First-principles data

Compound, Case, Theory, Remark, Result
unsupported (10-10) nanosheet of 6 cation layers taken from the wurtzite polymorph of GaN (P6_3mc), "pristine surfaces, ε_biaxial = -2%", r²SCAN+rVV10, not checked against measurements, "bulk stress σ_xx at the same strain (x along the 3.12 Å in-plane cell edge, tension positive) -7.83 GPa; σ_yy of the identically strained bulk (in-plane y ⊥ 3.12 Å lattice vector, tensile > 0) -8.86 GPa; magnitude of σ_xy in the identically strained bulk (x along the 3.12 Å cell edge, y in-plane) 0.01 GPa; surface stress component parallel to the 3.12 Å lattice vector (positive = tensile) -2.20 N/m; surface stress perpendicular to the 3.12 Å cell edge (tensile positive) -0.71 N/m; surface shear stress magnitude along the 3.12 Å cell vector 0.01 N/m"
hydrolytic cleavage in water of the germanium–hydrogen bond of germanium modeled as a GeH(GeH3)2–H cluster, "no further explicit waters, etchant at 1 mol/L, direct path with no adduct", B3LYP-D4/C-PCM, this method missed its lab check; ωB97M-V's barriers for Ge and SiGe are far above those from measured etch rates, ΔG(lower → upper point) at T = 25 °C using the barrier-determining pair from ωB97M-V 217.2 kJ mol⁻¹